First-principles data

* second transition state in the aqueous cleavage of the Si-C bond of SiF3-CH2SiH3 (a cluster model of SiC or SiCO) by two HF, 3 further explicit waters, etchant at 1 mol/L, its parts already together, associative path; at this point: Si-F forms, Si-C breaks and H transfer: B3LYP-D4/C-PCM Si-C distance (bond to the leaving group) 1.981 Å, magnitude of the imaginary frequency 863 cm-1, Si-F distance (forming bond) 2.869 Å, angle between the forming bond and the bond to the leaving group 61 degrees
* interfacial Hf in the Mo(110)/Al2O3(0001) coincidence interface (alpha polymorph of Al2O3, Al-terminated), areal solute density 1/0.77 nm⁻², commensurate 11:4 surface cells, θ = 7.1°, ε(Al2O3) = 2.4%, -3.9%: DFT (r2SCAN) (remark: not checked against measurements; an idealized interface, with no sites tried inside the Al2O3; the cell's two interfaces act on each other across the thin layer) free-surface segregation energy from a substitutional site in bulk Mo (negative if bound) (solute on the Mo fracture surface) -0.80 eV
* α-SiO2(0001) (quartz) with 9.7 geminal Si–OH groups per nm², F atom (bonded to Ti; accepting an H bond from O; one of 4 alike) of intact adsorbed TiF4, adsorbate coverage of 0.70 per nm²: r²SCAN+rVV10 bond length F-Ti 1.85 Å, hydrogen-bond length from H to its acceptor (accepted from O) 1.98 Å, height above the adsorbate-free surface's top heavy atom 1.2 Å
* Si_2O≡Si dangling bond near the Si(001)/HfO2 interface, 0.4 Å into the Si from interface 1, the upper (001) face of Si against HfO2, total charge 0, reaction: Si-H + H2O → Si-OH + H2: HISS + transition-state theory with a kT/h prefactor (remark: one path at one site in one model; the reactants have a lower arrangement; the start differs between HSE06 and r2SCAN; not checked against measurements) log10 of the zero-point-corrected forward rate per second (at 125 °C) -6.4, log10 of the zero-point-corrected forward rate per second (at 400 °C) 1.7